## C + Pb system (two neutral atoms in free space), lowest-energy state found, zero impact parameter, as a function of c.m. collision energy
scalar-relativistic LDA results
remark: not checked against measurements
distance of closest approach at 300 eV: 0.674 angstrom
distance of closest approach at 1000 eV: 0.4638 angstrom
distance of closest approach at 3000 eV: 0.307 angstrom

## (2×1)-reconstructed Si(100) surface with each dimer atom capped by one Cl, O atom (in O2S; bonded to S) of reacted SO2 (inserted into a surface Si-Si bond), at a coverage of 0.85/nm²
r2SCAN ΔSCF on r2SCAN+rVV10 geometries results
remark: not checked against measurements; other products may be lower
ΔBE(O 1s) vs. O bonded to S in SO₂(g): -3.51 eV
initial-state component of the O 1s binding energy shift with respect to O bound to S in gaseous SO₂: -0.70 eV
final-state relaxation contribution to the O 1s chemical shift from oxygen bonded to sulfur in the free SO₂ molecule: -2.81 eV

## amorphous In-Ga-Zn-O (In:Ga:Zn = 4:1:1), O atom (bonded to 2 In and 1 Ga; 3.32 Å from the defect) at interstitial H (charge +1; as a hydroxyl; nearest metals In at 2.6 Å, Zn at 2.6 Å, In at 2.7 Å, In at 2.8 Å and Ga at 3.2 Å)
HSE06 on r2SCAN geometries results
remark: such values missed their lab check; a learned potential made the glass
¹⁷O quadrupole coupling C_Q (eQV_zz/h): 5.34 MHz

## hexagonal close-packed Ru, Ni_Ru
PBEsol results
remark: this method missed its lab check
P_min, lowest principal value of the elastic dipole tensor Pij (P > 0 for expansion): -5.2 eV
median of the three elastic dipole tensor eigenvalues (positive when the crystal tends to expand): -5.1 eV
largest principal value of the elastic dipole tensor (positive for lattice expansion): -5.1 eV

## gaseous Ag(N2)⁻, singlet, anion of: (dinitrogen)silver
ωB97X-D3(BJ) results
Ag–N interatomic distance (central atom to ligand): 4.544 angstrom

## the gas-phase ion-pair formation e⁻ + ScI2(OH) → ScI(OH)⁺ + I⁻ + e⁻
r2SCAN-D4//ωB97X-D3(BJ) results
remark: not checked against measurements
thermochemical threshold at 0 K: 7.20 eV

## system of one Ar atom and an unsupported 1H-WS₂ monolayer with one vacant S site in its upper face
rev-vdW-DF2 on r2SCAN+rVV10 geometries results
remark: r2SCAN+rVV10 missed its lab check on the few such cases measured
adsorption energy (in its physisorption well on the upper side, negative if bound): -0.146 eV

## wurtzite-phase AlN(0001) layer between two silver (110) contacts held at the same potential, monodomain ferroelectric 8 cation layers thick, fcc Ag constrained to its in-plane lattice, abrupt interfaces
r2SCAN+rVV10 results
remark: not checked against measurements; the electrode is strained by up to 7.0%; an electrode reconstructed
out-of-plane polarisation at the film centre normalised to the bulk value: 97 %

## free-standing α-Al₂O₃(101̄0) thin film (corundum, R3̄c, 8 cation layers), Miller indices referred to a 4.8 × 4.8 × 13.0 Å cell, clean surface
r2SCAN+rVV10 results
remark: the same calculation in HSE06 missed its lab check; the k-mesh can miss a band edge
average bulk-referenced IP of the two surfaces: 7.94 eV

## gas-phase reaction InCl3 + HF → InFCl2 + HCl
ωB97M-V results
remark: not checked against measurements; the saddle lies below the separated products; the barrier from the reactants' complex may be much higher
one-step enthalpic barrier at 298 K, measured from the isolated reactants: 5.6 kJ mol⁻¹
ΔG‡ (298 K, 1 bar), one step, relative to separated reactants: 45 kJ mol⁻¹
ΔG‡ (500 K, 1 bar), one step, relative to separated reactants: 72 kJ mol⁻¹
ΔG‡ (700 K, 1 bar), one step, relative to separated reactants: 100 kJ mol⁻¹
single-step activation entropy from isolated reactants at T = 298 K, p = 1 bar: -131 J/(mol K)

## low-density non-crystalline InGaZnO₄ (mass density 5.53 g/cm³), Ga atom (bonded to 4 O; 3.49 Å from the defect) at interstitial H (charge -1; as H on metal; nearest metals Zn at 1.7 Å, In at 1.9 Å, Zn at 3.0 Å, Ga at 3.3 Å and Ga at 3.5 Å)
HSE06 on r2SCAN geometries results
remark: such values missed their lab check; a learned potential made the glass; usually not the lowest form at this charge
⁷¹Ga quadrupolar coupling constant C_Q: 25.0 MHz

## the reaction MoO2(acac)2(g) + 4/3 O3(g) → Mo(s) + 10 CO(g) + 7 H2(g), acac: acetylacetonate
r2SCAN+rVV10//rev-vdW-DF2 results
remark: this method missed its lab check, putting depositions too far uphill
electronic energy of reaction: 6.59 eV
ΔG_rxn (200 °C, each gas at 1 bar): -5.41 eV
ΔG_rxn (300 °C, each gas at 1 bar): -7.51 eV
ΔG_rxn (400 °C, each gas at 1 bar): -9.60 eV

## an N dangling bond (backed by two Si) with added H near the interface of Si4O5N2 on Si(001), 4.5 Å into the amorphous Si4O5N2 from interface 2
HISS results
remark: one site in one model; shallow levels aren't counted; a lower structure may be missing
Fermi-level-independent charge state within the band gap of Si: 0.00 e

## Mg-for-Hf substitution at the (010)-plane 180° ferroelectric domain wall in o-phase (Pca2_1) Hf₀.₅Zr₀.₅O₂, opposite sign of tetragonal distortion in the two domains, no polar-layer offset, local Pbca structure, cations layered along [001], defect of charge -2 at fractional coordinates (0, 0, 0) of the paraelectric parent, wall area 53 Å² per defect
r2SCAN+rVV10 results
distance from Mg to its nearest bonded neighbor at the lowest-energy domain-wall site: 2.05 angstrom
Bader partial charge of the magnesium atom at its most favorable site at the domain wall: 1.78 e
minimum Mg bond length in the lower-energy domain: 2.05 angstrom
Bader charge of Mg in its preferred domain: 1.78 e

## fluorinated (1̄11) surface of monoclinic HfO₂ with 18.3 F atoms per nm², C atom (bonded to 3 H and C; one of 2 alike) of intact adsorbed acetylacetone (enol), at a coverage of 0.76/nm²
PBEsol ΔSCF on r2SCAN+rVV10 geometries results
remark: its lab check passed, but had no case like this; the surface is metastable, as it has a lower form; a bond of the surface opens
C 1s core ionization energy (relative to the vacuum level of the surface with no adsorbate, calibrated using one experimental peak): 292.21 eV

## vacant O site in amorphous Ga–Zn oxide (Ga:Zn = 1:1), averaged over 5 sites, each O site surrounded by 1 Ga + 2 Zn, Fermi level at the conduction band minimum, referenced to ½O₂
HSE06 results
remark: a learned potential made the glass; not checked against measurements
formation energy at charge +2: 4.55 eV

## glassy ZrO₂, reaction Zr-O + H2O → Zr-OH + H-O of one molecule with one Zr-O bond, in the product state for one representative 2.02 Å Zr–O bond, attacked Zr initially coordinated by 7 O, leaving O by 3 Zr at 107° and 145° to that bond
r2SCAN+rVV10 results
remark: a learned potential made the glass; other bonds change too; the attacked bond doesn't fully break
distance of the departing oxygen atom from the attacked zirconium atom: 2.03 angstrom
Zr(attacked)–O(molecule) distance: 2.32 angstrom
internuclear distance r from the transferred H to the O of the attacking molecule: 3.26 angstrom
interatomic distance between the departing O and the migrating H: 1.00 angstrom

## polar orthorhombic (Pca21) HfO2 with Ti on 6.25% of the cation sites, (111) film at +2% biaxial strain, one quasi-random Hf30Ti2O64 cell, uniform polarization reversal through the tetragonal structure
r2SCAN+rVV10 results
remark: not checked against measurements; the tetragonal structure is distorted
barrier height for polarization switching: 64.2 meV per formula unit
energy of the switched state relative to the initial state, with the dopant sites unchanged: 6.4 meV per formula unit
Ps along c (ΔP/2): 47.0 μC/cm2
spontaneous polarisation normal to the film surface, Ps,⊥: 26.8 μC/cm2

## bare W(110), reaction Hf(NMe2)4 → Hf(NMe2)3* + NMe2* (Hf(NMe2)4 = tetrakis(dimethylamido)hafnium) at a full inhibitor layer of HCOOH (bound by HCOOH → CHO2* + ½ H2; 7.4 per nm²), less one molecule per cell,, 1.48 nm² cell
r2SCAN+rVV10 results
remark: the inhibitors move aside, over an unknown barrier
Bader atomic charge of the W atom taking part in the reaction, at the transition state: 0.11 e
Bader atomic charge of the Hf atom taking part in the reaction, at the transition state: 2.58 e
Bader atomic charge of the N atom taking part in the reaction, at the transition state: -1.20 e

## cluster of 3 Ta atoms on a single layer of 1T-HfS₂, lowest-energy isomer identified, without surface reaction
rev-vdW-DF2 results
remark: the same calculation in r2SCAN+rVV10 missed its lab check; a much lower form may have been missed; rests on an intact structure that is metastable against reacting with the surface
per-atom dissociation energy of the supported cluster into isolated adatoms: 0.01 eV
detachment energy of one atom to an isolated adatom: 0.88 eV
E_form per atom (vs. bulk metal): 2.77 eV
Eb/n relative to isolated gas-phase atoms (positive = bound): 5.48 eV

## amorphous In-Ga-Zn-O (In:Ga:Zn = 1:2:1), H atom (of a hydroxyl; nearest O at 0.971 and 2.02 Å; its O has Ga at 1.92 Å (which has 5 O), Zn at 2.07 Å (5 O)) at interstitial H (charge -1; as a hydroxyl; nearest metals Ga at 2.4 Å, Zn at 2.5 Å, Zn at 2.5 Å, In at 2.6 Å and Ga at 2.8 Å)
HSE06 on r2SCAN geometries results
remark: such values missed their lab check, which had only other elements; a learned potential made the glass; metals trap two of the electrons, and in HSE06 such forms are almost never as stable as charge +1
nuclear quadrupole coupling constant C_Q of ²H: 0.275 MHz
η (EFG): 0.08

## gaseous InMe(SiH3), name: methyl(silyl)indium
ωB97M-V//ωB97X-D3(BJ) results
RMS radius of the vertically ionized orbital: 2.1 angstrom

## gas-phase dissociation Ni(CO)3(NMe3)⁺ → Ni(CO)3⁺ + NMe3
ωB97M-V//ωB97X-D3(BJ) results
remark: not checked against measurements; far from the other functionals; the double hybrid and the other functionals disagree
dissociation energy (T = 0 K): 1.70 eV

## clean Co(0001), reaction Ru(EtCp)2 → C14H17Ru* + H* (by C-H scission; Ru(EtCp)2 = bis(ethylcyclopentadienyl)ruthenium) at a full inhibitor layer of ethanol (bound by EtOH → C2H5O* + ½ H2; 5.4 per nm²), 1.47 nm² of surface per supercell
r2SCAN+rVV10 results
remark: not checked against measurements; an unconfirmed saddle; the inhibitors move aside, over an unknown barrier
TS energy relative to separated reactants: 1.86 eV
Ea from the adsorbed state: 2.49 eV
transition-state destabilization by the inhibitor (positive if raised), inhibited minus uninhibited surface at their respective best sites: 2.47 eV